r2SCAN gives ScYN2 in P4/mmm (remark: without LO-TO splitting) a highest zone-center phonon frequency of 538 cm⁻¹.